DFT results

Calculations on a N<sub>Ga</sub> center in wurtzite gallium nitride (charge +3, spin 1/2, about Cs symmetry, nucleus: Ga with 4 N at 1.93 to 1.97 Å, 4.96 Å from the atom with the most spin) with DD-PBE0 on HSE06 geometries (remark: rough, as it's sensitive to the k-mesh; the isotropic part lacks core polarization) yield an isotropic ⁶⁹Ga hyperfine coupling a of -4.25 MHz and an axial ⁶⁹Ga hyperfine coupling b (A∥ = a + 2b) of 0.42 MHz.

With DD-PBE0 on HSE06 geometries, we obtain for an Au<sub>Ga</sub> center in IGZO (space group No. 10) (Ga and Zn ordered in rows, charge +1, spin 1/2, about Cs symmetry, nucleus: Ga with 5 O at 1.89 to 2.10 Å, 2.1 Å from the atom with the most spin) (remark: the isotropic part lacks core polarization) an isotropic ⁶⁹Ga hyperfine coupling a of -42.4 MHz and an axial ⁶⁹Ga hyperfine coupling b (A∥ = a + 2b) of -0.36 MHz.

Calculations on interstitial O next to interstitial O in beta-Ga2O3 (space group C2/m) (charge -1, spin 1/2, about Ci symmetry, nucleus: Ga with 6 O at 1.92 to 2.08 Å, 4.4 Å from the atom with the most spin, mean of 2 alike) with PBEsol on HSE06 geometries (remark: this charge is never the stable one; the isotropic part lacks core polarization) yield an isotropic ⁶⁹Ga hyperfine coupling a of 13.3 MHz and an axial ⁶⁹Ga hyperfine coupling b (A∥ = a + 2b) of 1.42 MHz.